Calculated properties

reaction Co(CH3C(CH2)CH3)Cl* → CoCl* + CH3C(CH2)CH3* on Al/Co-terminated CoAl(110) by harmonic transition-state theory on optB88-vdW//rev-vdW-DF2 (remark: the same calculation in rev-vdW-DF2 missed its lab check on barriers; the saddle has no imaginary mode on a rigid slab; the program warned about an electronic state) => log₁₀ of the forward rate constant kf (s⁻¹) at 200 °C 4.6, log₁₀ of the forward rate constant kf (s⁻¹) at 300 °C 5.9, log₁₀ of the forward rate constant kf (s⁻¹) at 400 °C 6.8
amorphous SiO2 network averaging 1/6 OH group per Si atom (model stoichiometry Si36O75H6), reaction Si-O + HCl → Si-Cl + H-O of one molecule with one Si-O bond, at one Si–O–Si linkage of 141°, 1.61 Å breaking bond selected for a low-energy final state, target Si bonded to 4 O, leaving O to 2 Si by r²SCAN+rVV10 (remark: this method missed its lab check on reaction energies; the glass is a bond-switching model) => overall reaction energy from the free gas molecule and guest-free glass to the product (negative if downhill) -0.24 eV